Relaxed structures from a DFT study of the reaction Rh(CH2CHCH2)(CO)2* → Rh(CH2CHCH)(CO)2* + H* on Rh(111) precovered with 2.0 CH2CHCH2 per nm²

They can include metastable forms and reference structures, such as a clean host or a free molecule. Learned potentials proposed many of the starting structures, and made any amorphous part.

A slab (C6H10Rh64), relaxed in rev-vdW-DF2 with the first 32 atoms held:
80
Lattice="10.7803 0 0 -5.3901 9.336 0 0 0 25" pbc="T T F"
Rh 0 1.556 6
Rh 2.695 1.556 6
Rh 5.39 1.556 6
Rh 8.085 1.556 6
Rh -1.347 3.89 6
Rh 1.347 3.89 6
Rh 4.043 3.89 6
Rh 6.738 3.89 6
Rh -2.695 6.224 6
Rh 0 6.224 6
Rh 2.695 6.224 6
Rh 5.39 6.224 6
Rh -4.043 8.558 6
Rh -1.348 8.558 6
Rh 1.348 8.558 6
Rh 4.043 8.558 6
Rh 1.347 0.778 8.2
Rh 4.043 0.778 8.2
Rh 6.738 0.778 8.2
Rh 9.433 0.778 8.2
Rh 0 3.112 8.2
Rh 2.695 3.112 8.2
Rh 5.39 3.112 8.2
Rh 8.085 3.112 8.2
Rh -1.347 5.446 8.2
Rh 1.347 5.446 8.2
Rh 4.043 5.446 8.2
Rh 6.738 5.446 8.2
Rh -2.695 7.78 8.2
Rh 0 7.78 8.2
Rh 2.695 7.78 8.2
Rh 5.39 7.78 8.2
Rh 2.692 0.006 10.356
Rh 5.39 0.002 10.362
Rh 8.08 0.021 10.386
Rh 10.765 0.003 10.355
Rh 1.341 2.344 10.354
Rh 6.738 2.335 10.372
Rh 9.416 2.341 10.386
Rh 4.041 2.353 10.373
Rh -0.01 4.662 10.375
Rh 2.694 4.679 10.387
Rh 5.387 4.659 10.374
Rh 8.081 4.661 10.372
Rh -1.347 6.998 10.361
Rh 1.361 6.993 10.391
Rh 4.025 7.001 10.374
Rh 6.723 6.992 10.368
Rh 0.023 1.538 12.514
Rh 2.683 1.547 12.516
Rh 5.36 1.548 12.517
Rh 1.317 3.876 12.509
Rh 6.7 3.902 12.52
Rh -2.707 6.242 12.524
Rh -0.035 6.233 12.523
Rh 5.405 6.248 12.518
Rh -4.043 8.561 12.524
Rh -1.362 8.562 12.526
Rh 1.322 8.569 12.52
Rh 4.045 8.568 12.513
Rh -1.345 3.893 12.627
Rh 4.015 3.877 12.633
Rh 8.074 1.55 12.705
Rh 2.672 6.239 12.712
C 8.09 2.679 14.703
C -1.544 3.576 14.703
C 3.787 4.19 14.707
C 3.616 5.635 14.713
C 8.162 1.263 14.823
H 7.103 3.146 14.847
C 2.364 6.302 14.824
H 4.525 6.236 14.867
H 2.914 3.616 15.048
H 9.119 0.814 15.107
H -0.608 3.128 15.064
H -1.737 4.57 15.126
H 1.482 5.716 15.103
H 7.276 0.722 15.167
H 4.725 3.833 15.151
H 2.352 7.338 15.175
